Computed values

thiophene adsorbed on amorphous SiO2 with 2.1 OSiMe3 and 2.1 OH per nm², molecularly adsorbed at 0.69 per nm² / ωB97M-V//r2SCAN+rVV10 (remark: not checked against measurements; one small patch, and a learned potential made the glass; the surface is metastable, as it has a lower form) / adsorption energy, defined as E(adsorbate/surface) − E(surface) − E(free adsorbate): -0.54 eV
clean p(2×2) Si(100) with tilted (buckled) surface dimers and adsorbed TiBr4, molecularly adsorbed at 0.85 per nm² / r2SCAN+rVV10 (remark: this method missed its lab check; partly dissociated, with a bond stretched by over 18%; the gap nearly closes, so it's sensitive to the cell and method; at best metastable, as a reacted form is lower in r2SCAN+rVV10) / adsorption energy, defined as E(adsorbate/surface) − E(surface) − E(free adsorbate): -2.29 eV